Calculated properties

Formula  Space group  Method  Result
Ni₄AlPSe₄  P4/n, No. 85  r2SCAN+rVV10  ΔEf -0.36 eV per atom
NaCaAlIrO₆  P4/n, No. 85  HSE  computed min. direct gap 1.46 eV
MnScN₂  P2₁/c, No. 14  HSE  computed min. direct gap 1.25 eV; density 5.06 g/cm³
Sc₂TiSnO₆  P3̄, No. 147  r2SCAN+rVV10  computed min. direct gap 2.78 eV
Ti6MnSb  Pm-3  GGA-PBEsol  largest atomic magnetic moment 2.33 Bohr magnetons; magnetization 0.14 T; abs(P(EF)) 5 %; energetic preference for ferromagnetism over the lowest-lying alternative ordering 60 meV per magnetic atom
PtO(OH)2  P212121  r²SCAN  magnetization M 0.00 μB per atom
LaAgMgSe₃  C2/m, No. 12  r²SCAN  ΔEf -1.49 eV per atom
FeV₂O₄  Fd3̄m, No. 227  HSE06+D3  computed energy band gap 2.10 eV